NiSi in contact with AlGaAs2(110) was studied in r2SCAN with HSE06 band edges (remark: this method failed a lab check: a barrier's change between two contacts on one III–V crystal; this method failed a lab check: a barrier's change between two nitrides or other such compounds on Si or Ge), where its Schottky barrier Φn equals 0.87 eV and its Schottky barrier Φp equals 0.87 eV.
CuTe2Br (2L) was studied in r2SCAN+rVV10 (remark: this method failed a lab check: normal stiffness), where its out-of-plane interlayer stiffness equals 57.7 GPa/nm.
Within r2SCAN with HSE06 band edges, PtSi in contact with SiGe(110) is found to have a Schottky barrier Φn of 0.81 eV and a Schottky barrier Φp of 0.22 eV.
Within r2SCAN+rVV10 with HSE06 band edges, Re(0001) on Al2SiO5(101) (andalusite structure) is found to have a Schottky barrier Φn of 2.77 eV.
Cccm SrGa2Te4(010) with an I4/mmm WSi2(001) overlayer was studied in r2SCAN+rVV10 (remark: this method failed a lab check: work of separation), where its interfacial work of separation equals 0.58 J/m^2.
Within r2SCAN+rVV10, bilayer CdI2 (space group 166) is found to have a work of adhesion of 0.194 J/m^2, a shear stiffness per unit area of 8.6 GPa/nm and an interlayer gap measured between outermost atom centers of 3.473 Å.
Within HSE06, Cu interstitial at the 7-fold CoSi2(001)/Si(001) interface (1.69×10¹⁴ per cm²) (remark: another sort of site lies lower; the contact is strongly strained; a lone dopant may differ; an idealized interface; the same calculation in r2SCAN failed its lab check) is found to have an interstitial site energy in the bulk-like region of Si, referenced to the main interfacial site of 2.02 eV, an energy of an interstitial at the interface relative to the main interface site of 0.00 eV, an energy change on moving the impurity from the main interface site to the Co site in the first atomic layer of CoSi2 of -0.26 eV and a relative energy of an interstitial in the bulk of CoSi2 (main interface site as zero) of 1.33 eV.
Within r2SCAN+rVV10, Pnnm FeAs2(101) with a Pm-3m Mg3NF3(100) overlayer is found to have an interfacial work of separation of 0.84 J/m^2, a smallest cross-interface atomic separation of 2.31 Å and an interface dipole Δ of -1.33 eV.